DFT results

## RuCuZn2 [P4/mmm]
RPA@r2SCAN results
formation energy from the elements: -0.15 eV per atom

## Ni5RuWTa [Amm2]
MACE-MPA-0 (machine-learned potential) results
formation energy from the elements: -0.19 eV per atom

## ZnY2N [Cmcm]
DFT (PBEsol) results
formation energy from the elements: -1.07 eV per atom

## PtNiAl2 [P4/mmm]
DFT (r2SCAN) results
formation energy from the elements: -0.85 eV per atom

## Sn4MgS5 [I4/m]
DFT (PBEsol) results
formation energy from the elements: -0.63 eV per atom

## Hg2Be3S3Te2 [I-4m2]
hybrid DFT (HSE06) results
formation energy from the elements: -0.49 eV per atom

## Al4Pd5Y [P4/mmm]
hybrid DFT (HSE06) results
formation energy from the elements: -1.02 eV per atom

## MgCd3Se3Te [P3m1]
PET-OMAD-S+D3(BJ) (machine-learned potential) results
formation energy from the elements: -0.58 eV per atom

## Zr6AlSi [P-6m2]
DFT (PBEsol) results
formation energy from the elements: -0.36 eV per atom

## Sc2PSe [Pmmn]
PET-MAD-S 1.6 (machine-learned potential) results
formation energy from the elements: -1.82 eV per atom

## InBi2S4I [C2/m]
DFT (PBEsol) results
formation energy from the elements: -0.50 eV per atom

## Ga2InScS6 [Imm2]
hybrid DFT (HSE06) results
formation energy from the elements: -0.97 eV per atom